When Lu₂O₅Zr (Cmc2₁, No. 36) is calculated with r²SCAN0 (remark: without LO-TO splitting), the highest optical phonon frequency at Γ is 713 1/cm.

We ran DFT-r2SCAN on Mg6Cd2SeS7 (P3m1) and found that its rigidity modulus is 19 GPa and its E is 52 GPa.

When the (001) surface of LiZrSe2 (I41/amd) is calculated with DFT-r2SCAN, the work function is 3.73 eV.

We ran r²SCAN+U on NiO₃Ra (Cmc2₁, No. 36) (remark: without scattering by spins) and found that its BTE-calculated LTC along the a axis at room temperature using r2SCAN+U is 1.77 W/mK, its b-axis κL at room temperature from the phonon BTE with r2SCAN+U is 1.17 W/mK, its r²SCAN+U Boltzmann transport lattice thermal conductivity κ_lat along [001] at room temperature is 2.43 W/mK, its maximum directional κL at room temperature from the r2SCAN+U phonon Boltzmann transport equation is 2.43 W/mK and its average κL at room temperature without isotope scattering (r2SCAN+U, phonon BTE) is 1.79 W/mK.

When Rb4TeO5 (P-1) is calculated with G0W0@r²SCAN, the electron lifetime τ(Ec + 15 eV) from G_0W_0 is 2.41 fs.

We ran r²SCAN+rVV10 on B₄FN₃O (Cm, No. 8) and found that its calculated density is 2.31 g/cm3, its signed distance to the hull of all other phases (positive above) is 42 meV atom⁻¹ and its cohesive energy is 6.64 eV/atom.

When AlAs₃Ga₂ (P3m1, No. 156) is calculated with HSEsol, the net magnetic moment μ is 0.00 μ_B/atom.

We ran DFT-r2SCAN on Pr2CdSn4 (Pnma) and found that its median-to-maximum ratio of the plasma frequencies along the three principal axes is 0.92, its flat-surface absorptance averaged over the solar spectrum is 39 %, its daylight transmittance at a film thickness of 10 nm is 20 %, its LSPR quality factor −ε′/ε″ (λ = 633 nm) is 0.10, its R at 633 nm is 59 % and its polarization-dependent reflectance difference (633 nm) is 4 points.

When the (0001) surface plane of 1T-PdS₂ (P3̄m1, No. 164) is calculated with DFT-r2SCAN, the surface energy per unit area is 0.04 J m⁻².

When ScNi (Pm-3m) is calculated with r²SCAN, quasi-harmonic to first order, the r²SCAN orientation-averaged coefficient of linear thermal expansion at room temperature is 12.0 ppm/K, the mean linear CTE (300–1000 K, r2SCAN) is 12.6 ppm/K, the thermodynamic Gruneisen parameter γth at room temperature from the r2SCAN meta-GGA is 1.62 and the constant-volume thermal pressure coefficient at room temperature from the r2SCAN functional is 4.13 MPa/K.

When Mg2ZnAsP (I41/acd) (temperature: 300) is calculated with Boltzmann equation in PET-MAD, on a structure that the potential relaxed and DFT didn't, the mean phonon thermal conductivity κph at room temperature from the Peierls-Boltzmann equation with a learned interatomic potential is 1.12 W/mK, the lattice contribution to the thermal conductivity at room temperature, maximum over all directions (Boltzmann transport, machine-learnt potential) is 1.25 W/mK, the smallest principal value of the MLIP-based BTE lattice thermal conductivity tensor at room temperature is 0.87 W/mK, the κL anisotropy (max/min) at room temperature from the phonon BTE with an ML potential is 1.45, the κL,avg (300 K, isotopically pure, BTE, MLIP) is 1.13 W/mK and the mean relative phonon linewidth at room temperature (BTE, machine-learning potential) is 3.25 %.

We ran DFT (LDA) on GaSnSr (P6₃mc, No. 186) and found that its net magnetic moment μ is 0.00 μ_B/atom.